Computed values

formula	space group	system	theory	remark	result
SiH₃OCH(CH₃)₂* dissociation into SiH₂OCH(CH₃)₂* and H* on the Si-terminated C49-TiSi₂(021) surface (a < c < b)	-	-	r2SCAN+rVV10//rev-vdW-DF2	the same calculation in rev-vdW-DF2 missed its lab check; the barrier may be too low, as DFT didn't follow the whole path	barrier height from the adsorbed reactant to the transition state 0.17 eV; transition-state energy referenced to the vapour-phase reactant -0.45 eV
zinc-blende ZnS(110), with one H2S for each top Zn, a third of them split into SH and H	-	etch step *Zn + *SH + HBr(g) → *Zn-Br + H2S(g) (HBr turning SH into H2S), 1.22 nm² cell	RPBE//r2SCAN+rVV10	not checked against measurements; includes a rearrangement after desorption; the product is barely a minimum; the reference surface relaxed to a lower form	energy change on desorption of the gaseous product -0.97 eV
O vacancy in the interfacial region of orthorhombic Hf₀.₅Zr₀.₅O₂(100) on amorphous Al₂O₃	-	0.7 Å into the amorphous Al2O3 from interface 1, total charge +2, reaction: H in the O vacancy + H on a nearby anion → the vacancy + H2	HISS + transition-state theory with a kT/h prefactor	one path at one site in one model; not checked against measurements	zero-point-corrected log10 of the reverse reaction rate in s⁻¹ at 125 °C 10.0; zero-point-corrected log10 of the reverse reaction rate in s⁻¹ at 400 °C 11.4
α-aluminum oxide	R3̄c	Ru replacing Al, lowest formation energy configuration for each q	DD-r2SCAN	the supercell may bias an open shell's anisotropy; not checked against measurements	dE_f/dε for biaxial strain in the (001) plane, tension positive, q = 0 -177 meV/%; strain coefficient of the formation energy for uniaxial stress along [100], tension positive, charge state q = 0 -63 meV/%